clean Si0.5Ge0.5(100)-p(2×2) with asymmetric dimers after uptake of 13.1 H/nm², in-plane supercell area: 1.23 nm2 / r2SCAN+rVV10 (remark: a rebuilt layer, which a real surface needn't reach; one random arrangement of the alloy) / number of broken back bonds in the cell 4
aqueous-phase Si-N cleavage by HF + H3PO4 in Si(NH2)F2-N(SiH3)2 (SiN cluster model), associative reaction path, 1 M etchant as a preformed complex, 3 added explicit waters / ωB97M-V/SMD//B3LYP-D4 (remark: this method missed its lab check; no saddle was found, so a constrained structure stands in for it; in ωB97M-V/SMD it lies below a neighboring minimum, so is no barrier from that side) / Gibbs energy of the first transition state relative to the separated reactants (Si-F forms, 25 °C) 26.8 kJ/mol
clean Rh(111), band of the antisymmetric C-H stretch of CH3 bonded to In (4 modes per cell) at the reacting site after the step InMe3 → InMe2* + Me*, slab model with a cell area of 1.0 nm² / r2SCAN+rVV10 (remark: such values missed their lab check in r2SCAN+rVV10; the product may have lower forms) / harmonic wavenumber (intensity-weighted mean) 3121 cm-1 / anharmonic wavenumber (Morse estimate) 2992 cm-1 / harmonic wavenumber with D in place of H 2312 cm-1
amorphous gallium-zinc oxide (2:1 Ga:Zn), O atom (of a hydroxyl; neighbours Ga at 1.87 Å (which has 5 O), Ga at 1.98 Å (5 O); H at 0.980 Å; 0.98 Å from the defect) at interstitial H (charge +1; as a hydroxyl; nearest metals Ga at 2.4 Å, Zn at 2.5 Å, Ga at 2.6 Å, Ga at 3.0 Å and Ga at 3.1 Å) / HSE06 on r2SCAN geometries (remark: such values missed their lab check; a learned potential made the glass) / quadrupole coupling C_Q of ¹⁷O 7.40 MHz / field-gradient asymmetry η 0.51
Pd at the coincidence interface of Mo(110) with β-Si3N4(0001), one solute atom per 1.05 nm², matched at 15:2 surface cells, rotated by 19.5°, Si3N4 strained by 3.6% and 1.5% / r2SCAN (remark: not checked against measurements; an idealized interface, with no sites tried inside the Si3N4; the fracture surfaces are metastable; the parted face has a broken bond, near which the guest sits; includes a transfer of charge that parted faces wouldn't have) / free-surface segregation energy from a substitutional site in bulk Mo (negative if bound) (solute on the Si3N4 fracture surface) -1.35 eV
low-density a-InGaZnO4 model with ρ = 5.53 g·cm⁻³, O atom (bonded to 1 In and 3 Zn; 3.16 Å from the defect) at interstitial H (charge +1; as a hydroxyl; nearest metals Ga at 2.3 Å, Zn at 2.4 Å, Zn at 2.5 Å, Zn at 2.5 Å and Ga at 2.9 Å) / r2SCAN (remark: not checked against measurements; a learned potential made the glass; without the cell's charged background, about 0.2 eV higher per unit of positive charge; with the core hole its sign may differ) / initial-state O 1s binding-energy shift (relative to its element's mean in the defect-free film) 0.56 eV / initial-state O 1s binding-energy shift (relative to the same atom without the defect) 0.15 eV
GaF3(01-12) at its fivefold site, reaction Ga* + 3 F* + 3 SiBr4(g) → Ga vacancy + GaBr3(g) + 3 SiFBr3(g) at a top Ga atom (originally bonded to 5 F), in-plane supercell area: 2.01 nm2 / HSE06-D3(BJ)//r2SCAN+rVV10 (remark: r2SCAN+rVV10 missed its lab check on which materials etch) / overall reaction energy per atom removed 1.20 eV
a-SiC:H with 42 at.% H (modeled as Si40C44H60), reaction Si-Si + CH3OH → Si-OCH3 + H-Si of one molecule with one Si-Si bond, at one 2.39 Å bond picked for a low transition state, with the attacked Si bonded to 2 C and 2 Si, and the leaving Si to 1 H, 2 C and 1 Si at angles of 98°, 116° and 116° to the bond, at the transition state / r2SCAN+rVV10 (remark: the glass is a bond-switching model) / imaginary wavenumber with the rest of the glass held still 589 cm-1 / distance from the attacked Si to the leaving Si 2.95 Å / distance from the attacked Si to the molecule's O 1.92 Å / distance from the molecule's O to the transferred H 1.10 Å / distance from the leaving Si to the transferred H 1.94 Å
gallium and phosphorus co-doped Hf0.5Zr0.5O2, monoclinic P21/c polymorph, 6.25% and 6.25% of cation sites respectively, zero stress, one Hf14Zr14Ga2P2O64 special quasirandom structure (SQS) / HSE06 on r2SCAN+rVV10 geometries (remark: not checked against measurements) / energy relative to the polar Pca21 phase -75.5 meV per formula unit
α-cristobalite SiO2(101) surface with 4.9 F atoms per nm², one impact of a neutral 25 eV Ar atom, incident along the surface normal, aim point 0.1 Å from the topmost Si, trajectory 0.72 Å from F (1.3 Å above the top) and 0.10 Å from Si (0.1 Å below the top), T = 0 K, at peak force on the projectile / r2SCAN+rVV10 on r2SCAN geometries (remark: not checked against measurements; one trajectory, not a mean) / potential energy (relative to the slab at rest and the projectile far away) 7.82 eV
HfO2 (Pca21), Ti on Hf's site next to Y on Hf's site, charge 0, spin 1/2, about C1 symmetry, nucleus: Hf with 7 O at 2.08 to 2.20 Å, 2.13 Å from the atom with the most spin / HSE06 (remark: a lower, rearranged state exists; the electron may be partly the host's own) / net spin on the atom (in its Voronoi cell) -0.007 electrons / net p spin on the atom (in its PAW sphere) -0.001 electrons / net d spin on the atom (in its PAW sphere) -0.007 electrons
Si adatom on the Si/W-terminated (103) surface of C11b WSi2, bulk-truncated surface / PBEsol + transition-state theory with r2SCAN vibrations (remark: the same calculation in r2SCAN missed its lab check on pure metals' adatoms; this ideal face wouldn't be stable in equilibrium) / log10 of the defect's own diffusion coefficient in cm²/s at 300 °C (across [010]) -9.4
As dangling bond (backed by two Ga and one As) with added NH2 near the interface of Al2O3 on As-terminated GaAs(001), GaAs side of interface 2 with Al2O3 (lower GaAs(001) face, As-terminated), distance 1.2 Å / HISS (remark: one site in one model; shallow levels aren't counted; a lower structure may be missing; the passivant also bonds to other atoms) / stable charge with the Fermi level at the VBM of GaAs 0.00 e / stable charge with the Fermi level at the CBM of GaAs -2 e
ordered Hf0.5Zr0.5O2 (No. 4), Li_Zr center, ordered alloy / HSE06 / distance from the Li atom to its nearest neighbour, O (charge +2) 1.91 Å / displacement of the Li atom from the lattice site (charge +2) 0.64 Å / distance from the Li atom to its nearest neighbour, O (charge +1) 1.95 Å / displacement of the Li atom from the lattice site (charge +1) 0.47 Å / distance from the Li atom to its nearest neighbour, O (charge -1) 1.94 Å / displacement of the Li atom from the lattice site (charge -1) 0.33 Å
Ge(111), with one Cl on each top Ge atom, after adsorbing 2.4 O per nm², reaction 1/2 O2(g) → O(surface), 1.25 nm² cell / HSE06//r2SCAN+rVV10 (remark: r2SCAN+rVV10 missed its lab check on metals; a rebuilt layer, which a real surface needn't reach) / mean reaction energy (from zero up to this coverage) -1.71 eV / mean reaction energy (from 1.6 per nm² up to this coverage) -1.83 eV
single Co interstitial in amorphous SiOₓ, x = 1.5, charge state -1, averaged over the lowest-energy site in each cell / r2SCAN (remark: this method missed its lab check; the glass is a bond-switching model) / distance from Co to its nearest atom 2.08 Å